Computed values

Within binary-encounter-Bethe (BEB) theory on Hartree-Fock orbitals with an ωB97M-V threshold, gaseous GeBrI2 (name: bromodiiodogermyl radical) (remark: this method missed its lab check) is found to have a peak total electron-impact ionisation cross-section of 17.3 Å².
Mn on Ga's site next to O on N's site in wurtzite GaN (space group P63mc) (charge +1, spin 2, about Cs symmetry, nucleus: Ga with 4 N at 1.94 to 1.95 Å, 3.11 Å from the atom with the most spin, mean of 2 alike) was studied in r2SCAN on HSE06 geometries (remark: the isotropic part lacks core polarization; in a test radical the isotropic part was over 25% off the all-electron value), where its gallium-69 contact hyperfine constant equals 16.4 MHz and its Ga-69 dipolar hyperfine constant A_dip (A∥ = A_iso + 2A_dip) equals 1.09 MHz.
Within harmonic transition-state theory on rev-vdW-DF2, the reaction IrCl(CO)3* → IrCl(CO)2* + CO* on Al/Ir-terminated IrAl(110) precovered with 7.8 H per nm² (1.02 nm² cell) (remark: this method missed its lab check on clean surfaces' barriers; a bond is so stretched that an adsorbate may be little more than its pieces; an adsorbed state may be short-lived; the layer rearranges into a higher form than its reference, and a lower one may exist; may be too fast, as any rise to the separated fragments isn't counted; further bonds break past the saddle) is found to have a log10 of the forward rate constant in s⁻¹ at 200 °C of 7.0, a log10 of the forward rate constant in s⁻¹ at 300 °C of 7.9 and a log10 of the forward rate constant in s⁻¹ at 400 °C of 8.5.
H_i near the o-Hf₀.₅Zr₀.₅O₂(100)/a-Al₂O₃ interface (0.2 Å into the orthorhombic Hf0.5Zr0.5O2 from interface 2, bonded to 1 O at charge +1, bonded to 1 Al at charge -1, Fermi level at the VBM of orthorhombic Hf0.5Zr0.5O2, against H2 molecules) was studied in HISS (remark: one site in one model; not checked against measurements), where its E_form(q = +1) equals -3.59 eV.